monoclinic Sn$_2$Ge$_3$SiN$_8$ (Cm, #8), +2.4% uniaxial deformation along [001], cell otherwise fixed
functional: PBEsol
electron effective mass m*: 0.16 m0

Pb2RuSnO6 (P4/mmm)
functional: PBEsol
net spin moment: 0.1 μB per atom

trigonal W$_4$Se$_7$Te (P3m1, #156), +1.5% equibiaxial strain in (0001)
functional: PBE0@PBE
theoretical band-gap energy: 1.7 eV

TiSTe, sheet, +3% uniaxial strain along a shortest lattice vector, other dimensions held
functional: r2SCAN+SOC
remark: doubtful
electronic density of states near the Fermi level (within about 0.2 eV): 0.226 states/eV per atom